Computed values

When InGa₅P₆ [P4̄m2, No. 115] is calculated with r²SCAN (remark: without LO-TO splitting), the highest Γ-point phonon frequency is 385 cm^-1.

We ran SCAN on Cs₄Cd₂SnSi [Amm2, No. 38] (remark: doubtful: it includes the strain energy of another functional's geometry) and found that its ΔEf is -0.2 eV atom⁻¹.

When MgGeP₂ [P4̄m2, No. 115] (-1% uniaxial strain along [100]) is calculated with HSE03, the calculated lowest direct band-gap energy E_dir is 0.876 eV, the E_strain is 0.820 meV atom⁻¹ and the stress along the uniaxial loading direction (positive for tension) is -1.199 GPa. When unstrained MgGeP2 (sphalerite, F-43m) is measured, the band gap is 2.0 eV.

When WMoO₄ [Cmmm, No. 65] (-2.25% uniaxial strain along [001], other dimensions held) is calculated with r²SCAN, the density of electronic states g(E) within roughly 0.2 eV on either side of the Fermi level is 0.257 states/eV per atom, the orientationally averaged unscreened plasma frequency is 4.061 eV, the bulk resistivity × MFP, directional mean is 16.98 10⁻¹⁶ Ω m² and the stress along the uniaxial loading direction (positive for tension) is -11.96 GPa.

When AlTe [Fm3̄m, No. 225] (+1.5% uniaxial strain along [001]) is calculated with PET-OMAD-S (machine-learned potential), the E_strain is 1.563 meV atom⁻¹ and the stress along the uniaxial loading direction (positive for tension) is 1.297 GPa.

When LaNi₂P₂ [I4/mmm, No. 139] is calculated with HSE06, the ΔEf is -1.1 eV atom⁻¹.

When Pb₃SnO [Pm3̄m, No. 221] is calculated with HSE06, the density of electronic states g(E) within roughly 0.2 eV on either side of the Fermi level is 0.208 states/eV per atom, the Hill-averaged shear modulus GH is 22.43 GPa, the Hill Young's modulus EH is 59.81 GPa, the C11 is 104.9 GPa, the C12 is 37.28 GPa and the C44 is 16.94 GPa.

We ran DD-RSH-CAM on Al4P3As [P-4m2] (+1% biaxial strain in the (001) plane) and found that its calculated lowest direct band-gap energy E_dir is 2.198 eV.

When Mn₃Co₄Ge [I4/mmm, No. 139] (+0.8% biaxial strain in the (100) plane) is calculated with PBEsol, the density of electronic states g(E) within roughly 0.2 eV on either side of the Fermi level is 0.588 states/eV per atom, the spin polarisation in the vicinity of the Fermi level is 98.33 %, the largest local spin magnetic moment μ_spin is 2.913 Bohr magnetons, the E_strain is 1.925 meV atom⁻¹ and the average in-plane stress (σxx + σyy)/2 (tensile > 0) is 3.339 GPa.

We ran PBEsol on MgAgGaSe₂S [P1, No. 1] (remark: doubtful) and found that its hole effective mass mh* harmonically averaged over directions is 0.884 m_e.

When Nb2CuCS2 [P3m1] is calculated with HSE12s, the volume is 15 Å^3/atom.

We ran OFR2 on MgZnS₂ [P4̄m2, No. 115] (-1% biaxial strain in the (001) plane) and found that its calculated lowest direct band-gap energy E_dir is 2.826 eV.